- FePtNi6 in P4/mmm, +3% uniaxial strain along [100], other dimensions held: MACE-MPA-0 (machine-learned potential) strain energy E_s 9.049 meV per atom, uniaxial tensile stress (negative in compression) 8.094 GPa
- Ag4 Al5 Cu1 in P-6m2, No. 187, ε_[0001] = -1.5%, uniaxial: PBEsol (remark: doubtful) strain energy E_s 2.124 meV per atom
- Al3 Ga1 N4 in Pm, No. 6, biaxial ε_∥ = -2%, (010) plane: MACE-MPA-0+D3(BJ) (machine-learned potential) strain energy E_s 9.064 meV per atom, average in-plane stress (tensile positive) -6.749 GPa
- Sr2CaTi3O9 in Cmmm, +1% uniaxial strain along [010]: LDA strain energy E_s 0.938 meV per atom, uniaxial tensile stress (negative in compression) 2.894 GPa
- Co1 Fe6 Pt1 in P4/mmm, No. 123, biaxial ε_∥ = -0.5%, (001) plane: PET-OMat-S (machine-learned potential) strain energy E_s 0.308 meV per atom, average in-plane stress (tensile positive) -0.790 GPa
- Tl3Mg in P63/mmc, -1.5% uniaxial strain along [11-20]: PET-OMAD-S (machine-learned potential) strain energy E_s 0.346 meV per atom, uniaxial tensile stress (negative in compression) -0.302 GPa
- SrCuSb in P63/mmc, -2% uniaxial strain along [0001]: PET-MAD-S 1.6 (machine-learned potential) strain energy E_s 2.009 meV per atom, uniaxial tensile stress (negative in compression) -1.202 GPa
- AlN in Fm-3m, -2% biaxial strain in the (001) plane: PBEsol+D3(BJ) strain energy E_s 12.69 meV per atom, average in-plane stress (tensile positive) -12.48 GPa